First-principles data

added oxygen atom in amorphous VN, begun with parallel moments, in one cell, at the most stable site, with nearby atoms V 1.94, V 1.99, V 2.07, V 2.29 Å away / GGA-PBEsol (remark: a most stable site has a host atom moved to another place, and a lower one may have been missed; a learned potential made the glass) / vibrational frequency ν_min of O (lowest of 3 modes, fixed host): 370 cm⁻¹ / O local vibrational mode (LVM) frequency (middle of three, fixed host): 410 cm⁻¹ / highest of the three O vibrational frequencies with host atoms fixed: 484 cm⁻¹
atomic O on the Si/Ti-terminated C54-TiSi2(131) surface, axes a < b < c, 1.4 O atoms/nm², most stable site / rev-vdW-DF2 / vibrational wavenumber of O in the frozen host (lowest of its three modes): 311 cm⁻¹ / median of the three oxygen vibration frequencies in the rigid-lattice approximation: 384 cm⁻¹ / highest of the three vibrational frequencies of O (host atoms fixed): 566 cm⁻¹